Within DFT-PBEsol, SnPbCs2ICl5 [Pmmm] (remark: doubtful: it includes the strain energy of another functional's geometry) is found to have an energy of mixing from Cs2PbSnCl6 and Cs2PbSnI6 in the P4/mmm structure of 28.97 meV/atom.